DFT results

monoclinic HfO2 (P21/c), Lu on Hf's site next to W on Hf's site, charge 0, spin 1/2, about C1 symmetry / HSE06 / integrated spin density summed over all Hf sites 0.03 electrons / integrated spin density summed over all Lu sites 0.00 electrons / integrated spin density summed over all O sites 0.21 electrons / integrated spin density summed over all W sites 0.76 electrons
HfZrO4 (Pc), Sc on Hf's site next to W on Hf's site, polar orthorhombic phase, Hf and Zr in alternate (001) planes, charge 0, spin 1/2, about C1 symmetry / r2SCAN on HSE06 geometries / integrated spin density summed over all Hf sites 0.01 electrons / integrated spin density summed over all O sites 0.21 electrons / integrated spin density summed over all Sc sites 0.00 electrons / integrated spin density summed over all W sites 0.73 electrons / integrated spin density summed over all Zr sites 0.04 electrons